DFT results

[r2SCAN meta-GGA] Si at the Σ5 (210)[001] symmetric tilt grain boundary in fcc Cu, most stable interstitial site, one solute atom per 0.86 nm² (remark: this method missed its lab check): segregation energy from a substitutional site in bulk Cu (negative if bound) = -0.17 eV